First-principles data

## InGaZnO4 in P2/m, vanadium incorporated on the gallium sublattice, Ga and Zn ordered in rows, charge +1, spin 1/2, about Cs symmetry, nucleus: Ga with 4 O at 1.85 to 1.87 Å, 3.23 Å from the atom with the most spin
DD-PBE0 on HSE06 geometries results
remark: the isotropic part lacks core polarization
isotropic ⁶⁹Ga hyperfine coupling a: 1.71 MHz
axial ⁶⁹Ga hyperfine coupling b (A∥ = a + 2b): 0.48 MHz

## Sb adatom on a freestanding 1T-phase HfSe2 monolayer
r²SCAN+rVV10 results
remark: such values missed their lab check
transition level above valence band (+2/+1): 0.01 eV
transition level below conduction band (+2/+1): 0.94 eV
transition level relative to the vacuum level (+2/+1): -5.88 eV
transition level above valence band (+1/0): 0.58 eV
transition level below conduction band (+1/0): 0.37 eV
transition level relative to the vacuum level (+1/0): -5.32 eV

## Si, substitutional silver dopant (AgSi)
DD-RSH-CAM results
remark: unreliable, as a larger cell changes the relaxation energy greatly
mean phonon energy (electron capture at charge +1): 38 meV

## Si-terminated NiSi2(111) slab with one C atom substituted for Si in its uppermost atomic plane, C moves off-site on relaxation
RPBE on rescaled rev-vdW-DF2 geometries results
remark: the same calculation in rev-vdW-DF2 missed its lab check on pure metals
substitution energy (C taken from gaseous CH4 minus 2 H2, Si returned to solid Si): 4.55 eV

## bulk solid phase of SnF4 in I4/mmm, etch reaction SnF4(s) + 2 pyridine(g) → SnF4(py)2(g) (py = pyridine)
HSE06-D3(BJ)//r²SCAN+rVV10 results
remark: only r2SCAN+rVV10 has a lab check's verdict
overall reaction energy per atom removed: -0.78 eV

## gaseous AlF(OH), name: fluoro(hydroxo)aluminium
B2GP-PLYP-D3(BJ)//ωB97X-D3(BJ) results
remark: not checked against measurements
vertical ionization energy: 8.84 eV
adiabatic ionization energy: 7.91 eV
vertical electron affinity: 1.32 eV
adiabatic electron affinity: 1.57 eV
anion vertical detachment energy: 1.86 eV

## gas-phase ligand-exchange reaction TiCl4 + Si2H6 → TiHCl3 + SiH3SiH2Cl
ωB97X-D3(BJ) results
reaction entropy at 298 K and 1 bar: 32.2 J/(mol K)
zero-point contribution to the reaction enthalpy: -1.7 kJ/mol

## one Cu atom on free-standing monolayer h-BN with a single B vacancy whose 3 rim atoms are replaced by O
RPBE on r²SCAN+rVV10 geometries results
remark: the same calculation in r2SCAN+rVV10 missed its lab check
binding energy (at its deepest site, against the free atom, positive if bound): -0.28 eV
energy relative to the free atom (at the transition state for passing through): 2.79 eV
energy relative to an adatom on the pristine sheet (at its deepest site): 0.17 eV
energy relative to an adatom on the pristine sheet (at the transition state for passing through): 2.68 eV